DFT-r2SCAN gives ScMg₂In (Cmcm) an absorption of a small sphere in water (400 to 700 nm) of 17 μm²/μm³ and an absorption of a small sphere in water (700 to 1350 nm) of 4.4 μm²/μm³.
r2SCAN+rVV10 gives C₃₆H₃₀Cl₄O₂P₂Ti (P1̄) a nearest neighbours (H–C) of 1.08 Å, a nearest neighbours (C–C) of 1.39 Å, a nearest neighbours (P–O) of 1.52 Å, a nearest neighbours (Ti–O) of 1.93 Å and a nearest neighbours (Ti–Cl) of 2.34 Å.
r2SCAN+rVV10 predicts that C32H24N2O2 (C2) has an electrons per atom (filled shells, N 2p) of 3.1 and a band centre from the valence band top (filled shells, N 2p) of -5.57 eV.
DFT-r2SCAN predicts that Hf₂Zn (I4/mmm) has a states at the Fermi level of 0.67 per eV per atom.
r2SCAN+rVV10 gives HgSn2As2 (R-3m) an electrons per atom (filled shells, As 4s) of 1.7, a band centre from the Fermi level (filled shells, As 4s) of -10.44 eV, an electrons per atom (filled shells, As 4p) of 3.4 and a band centre from the Fermi level (filled shells, As 4p) of -2.86 eV.
r2SCAN+rVV10 predicts that C12H12CdCl2N2O2 (P-1) has an electrons per atom (filled shells, N 2p) of 3.7, a band centre from the valence band top (filled shells, N 2p) of -3.38 eV, an electrons per atom (filled shells, H 1s) of 0.7, a band centre from the valence band top (filled shells, H 1s) of -5.44 eV, an electrons per atom (filled shells, Cd 4d) of 10 and a band centre from the valence band top (filled shells, Cd 4d) of -6.54 eV.
DFT-r2SCAN predicts that CaNi₂Al₈ (Pbam) has an electrons per atom (filled shells, Ni 3d) of 8.9, a band centre from the Fermi level (filled shells, Ni 3d) of -3.11 eV, an electrons per atom (filled shells, Al 3p) of 2.3 and a band centre from the Fermi level (filled shells, Al 3p) of -4.11 eV.
DFT-r2SCAN predicts that Co3Si (Pm-3m) has a volume of 10.9 Å³ per atom.
r2SCAN+rVV10 predicts that YZrSb (I4/mmm) has a field gradient Vzz (Y) of -3.85 ×10²¹ V/m², a field gradient's asymmetry (Y) of 0.00, a field gradient Vzz (Zr) of 0.96 ×10²¹ V/m², a field gradient's asymmetry (Zr) of 0.66, a quadrupole coupling size (Zr) of 4.09 MHz and a highest NQR line (Zr) of 1.15 MHz.
DFT-r2SCAN predicts that Dy₃CoAlS₇ (P6₃) has a distance to the next valence band of its spin of 0.01 eV.
DFT-r2SCAN predicts that NbV₂Se₄ (C2/m) has an elastic constant (C46) of 9.7 GPa.
r2SCAN+rVV10 gives NbS₂ (Cmcm) a quadrupole coupling size (S) of 6.04 MHz and a highest NQR line (S) of 3.02 MHz.